First-principles data

We ran HSE06 on CaPtInSn (space group Cmc21) (at 2 GPa) and found that its average volume per atom is 22 Å^3/atom.

We ran MACE-MPA-0+D3(BJ) (machine-learned potential) on Li14Mn2O9 (space group P-3) (+1% biaxial strain in the (0001) plane) and found that its E_strain is 0.851 meV atom⁻¹ and its mean in-plane normal stress in the tension-positive convention is 1.413 GPa.